First-principles data

| Formula | Case | Functional | Remark | Thermochemical threshold energy at 0 K [eV] |
|---|---|---|---|---|
| the gas-phase dissociative electron attachment e⁻ + In(MeCp)Me → InMe + MeCp⁻ | - | CCSD(T)//ωB97X-D3(BJ) | not checked against measurements | -0.52 |
| the gas-phase dissociative electron attachment e⁻ + FeBr2(CO)2 → FeBr2(CO)⁻ + CO | - | CCSD(T)//ωB97X-D3(BJ) | not checked against measurements; spin-contaminated | -1.99 |
| gas-phase dissociative ionization e⁻ + PMe2(tBu) → PMe2 + tBu⁺ + 2 e⁻ | - | CCSD(T)//ωB97X-D3(BJ) | not checked against measurements | 9.68 |
| gas-phase ion-pair formation e⁻ + SeMe(tBu) → SeMe⁻ + tBu⁺ + e⁻ | - | B2GP-PLYP-D3(BJ)//ωB97X-D3(BJ) | not checked against measurements | 7.50 |
| gas-phase dissociative ionization e⁻ + Hf(NiPr2)(OMe)3 → Hf(OMe)3⁺ + NiPr2 + 2 e⁻ | - | PBE0-D3(BJ)//ωB97X-D3(BJ) | not checked against measurements | 9.78 |
| gas-phase dissociative ionization e⁻ + Hf(SiCl3)(NMe2)3 → Hf(SiCl3)(NMe2)2 + NMe2⁺ (rearranged) + 2 e⁻ | - | ωB97M-V//ωB97X-D3(BJ) | not checked against measurements | 10.29 |
| gas-phase dissociative electron attachment e⁻ + MnCp(CO)(NH3) → Mn(CO)(NH3)⁻ + Cp | - | PBE0-D3(BJ)//ωB97X-D3(BJ) | not checked against measurements; a ground state's spin is unsure | 2.93 |
| gas-phase ion-pair formation e⁻ + Mo(CO)5(SMe2) → Mo(CO)4(SMe2)⁻ + CO⁺ + e⁻ | - | r2SCAN-D4//ωB97X-D3(BJ) | not checked against measurements | 14.06 |
| gas-phase dissociative electron attachment e⁻ + Co(CO)(NO)(NCMe) → Co(CO)(NCMe)⁻ (rearranged) + NO | NCMe: acetonitrile | PBE0-D3(BJ)//ωB97X-D3(BJ) | not checked against measurements; a ground state's spin is unsure | 1.05 |
| gas-phase dissociative electron attachment e⁻ + As(NH2)(OtBu)2 → As(OtBu)2⁻ + NH2 | - | r2SCAN-D4//ωB97X-D3(BJ) | not checked against measurements | 1.96 |
| gas-phase dissociative ionization e⁻ + Hf(NMe2)3(NEtMe) → Hf(NMe2)2(NEtMe) + NMe2⁺ (rearranged) + 2 e⁻ | - | B2GP-PLYP-D3(BJ)//ωB97X-D3(BJ) | not checked against measurements | 9.95 |
| the gas-phase dissociative electron attachment e⁻ + SnMe3(NiPr2) → SnMe3⁻ + NiPr2 | - | ωB97M-V//ωB97X-D3(BJ) | not checked against measurements | 1.13 |